Simulation summary

SCAN predicts that Zr2PdSb3 (P-4m2, No. 115) (under biaxial strain of +3% in the (001) plane) has an atomic volume of 23 Å3/atom.
DFT-HSE06 gives ordered Cd0.75Mg0.25S0.5Se0.5 (R3m, No. 160) an atomic volume of 27 Å3/atom.
DFT-r2SCAN gives Ta2TiCo9 (P-3m1, No. 164) an atomic volume of 11 Å3/atom.
DFT-PBEsol predicts that Sc3Ir2Sn3 (P-62m, No. 189) has an atomic volume of 19 Å3/atom.
TM predicts that TlS3Cl (R3m, No. 160) has an atomic volume of 28 Å3/atom.
HSE06+D3 gives MgSc2Te4 (R-3m, No. 166) an atomic volume of 29 Å3/atom.
DFT-PBEsol predicts that Si3As4 (P-43m) has an atomic volume of 21 Å3/atom.
r²SCAN+D3(BJ) predicts that STe2 (Fmmm, No. 69) has an atomic volume of 29 Å3/atom.